First-principles data

PBEsol ΔSCF on r2SCAN+rVV10 geometries run on bare AlN(10-10), N atom (in C10H24N3W; bonded to 2 C and W, and to Al of the surface) of reacted W(NtBu)2(NMe2)2 (split into C10H24N3W (on Al and N) and C2H6N (on Al)), coverage 0.59 per nm² (remark: not checked against measurements; other products may be lower) finished: shift in N 1s binding energy relative to N bonded to 2 C and W in gaseous BTBMW = 0.62 eV